Calculated properties

crystal & space group & case & functional & remark & result \\
\hline
Sn2Si3Ge3 & Cm & - & SCAN & - & hole mass (harmonic mean over directions) 0.089 m_e \\
Rb2AgRhH6 & P-3m1 & -1.5% biaxial strain in the (0001) plane & optB88-vdW & - & volume 15.9 Å³/atom \\
ZnTiO₃ & Cmc2₁ & +3% axial strain in the [010] direction & r2SCAN meta-GGA & doubtful: two programs disagree under PBEsol & shortest distance from O to its first shell of neighbours 1.863 Å; longest distance from O to its first shell of neighbours 2.144 Å \\
ScRuCo2C & P4/mmm & +2% biaxial strain in the (001) plane & HSE06 hybrid DFT & doubtful & volume 12.5 Å³/atom \\
RhPtCu₄ & P4/mmm & - & PET-OMAD-S (machine-learned potential) & - & bulk modulus 176 GPa \\
Cu₂BrI & P4₂cm & - & MS2 & - & electron effective mass 0.63 m_e \\
Sr₂Cu₃Ge & R-3m & - & r2SCAN meta-GGA & - & formation energy -0.08 eV/atom \\
NbWMoMn & Imm2 & - & HSE06 hybrid DFT & - & density of states within about 0.4 eV of the Fermi level 0.277 states/eV per atom \\
2H delafossite CuAlO₂ & - & - & DFT (PBEsol) & - & calculated band gap 1.96 eV \\
GdKO₂ & R-3m & - & r2SCAN meta-GGA & without LO-TO splitting & highest zone-center phonon 502 cm-1 \\
Cs₃RbTe₂ & P-4m2 & biaxial ε_∥ = +1.5%, (001) plane & HSE06 hybrid DFT & - & calculated band gap 2.49 eV \\
Hf₄SnPbAs₆ & I-42m & - & DFT-LDA & - & calculated band gap 0.00 eV \\
La₃AuIn₂ & P4/mmm & - & DFT (PBEsol) & - & bulk modulus 58 GPa \\
CsRbBi₂S₄ & C2 & +2.4% [100]/[010] shear strain & DFT (PBEsol) & without LO-TO splitting & highest zone-center phonon 297 cm-1 \\
MgPb2ZnTe4 & R3m & - & DFT-LDA & - & volume 35.7 Å³/atom \\
AlScIn₂N₄ & C2/m & - & DD-r2SCANH & - & calculated smallest direct gap 3.316 eV \\
RuRh3Al4 & P4/mmm & on the lattice of RuCo3Al4 & HISS & - & lowest optical phonon at the zone centre (negative if imaginary) 123.8 cm⁻¹ \\
BaSrB₂S₅ & P1 & - & DFT-LDA & doubtful: it includes the strain energy of another functional's geometry & formation energy -1.24 eV/atom \\
Ag2Ga2SeSTe2 & C2 & +1% biaxial strain in the (001) plane & DFT (PBEsol) & - & calculated smallest direct gap 0.405 eV \\
MgCd₂S₂Te & P3m1 & P = 1.5 GPa & DFT (PBEsol) & - & volume 26.3 Å³/atom \\
3R-MoS2 & R3m & - & BEEF-vdW & - & lowest optical phonon at the zone centre (negative if imaginary) 273.8 cm⁻¹ \\
LuScSe₂BrCl & Pmm2 & - & rVV10 & - & electron effective mass 1.40 m_e \\
NbVMoO8 & Cm & - & HSE06 hybrid DFT & - & calculated band gap 2.50 eV \\
RbScS₂O₈ & P-3m1 & - & SevenNet-0 (machine-learned potential) & - & volume 16.7 Å³/atom \\